1. additional beryllium atom in the amorphous Ti₄₇N₃₃O₂₀ matrix, starting positions at the largest voids, after relaxation, mean over sites: DFT-r2SCAN (remark: a learned potential made the glass) local moment on the Be atom at its resting site 0 Bohr magnetons, distance from Be to its nearest neighbor at rest 1.60 Å